Simulation summary

Crystal  Symmetry  Case  Theory  Result
intermetallic TiMnFePt  No. 216  +2.25% equibiaxial strain in (001), other strain components zero  rVV10  density of electronic states g(E) within roughly 0.2 eV on either side of the Fermi level 0.483 states/eV per atom; avg. Fermi velocity vF 2.988 10⁵ m/s; spin polarization around the Fermi energy 50.50 %; largest local spin magnetic moment μ_spin 3.444 μB; magnetocrystalline anisotropy energy (MAE, easy axis positive) -0.034 meV per atom; magnetocrystalline anisotropy energy per unit volume (positive values favor an easy axis) -0.370 MJ/m³
intermetallic ScPt₂Al  No. 225  -  r2SCAN+SOC  density of electronic states g(E) within roughly 0.2 eV on either side of the Fermi level 0.423 states/eV per atom; avg. Fermi velocity vF 7.265 10⁵ m/s
intermetallic Ni₂AuIn  No. 123  -0.75% equibiaxial strain in (100)  LAK  density of electronic states g(E) within roughly 0.2 eV on either side of the Fermi level 0.300 states/eV per atom; avg. Fermi velocity vF 4.198 10⁵ m/s
intermetallic Cd₂Al₃  No. 164  -  WC  density of electronic states g(E) within roughly 0.2 eV on either side of the Fermi level 0.377 states/eV per atom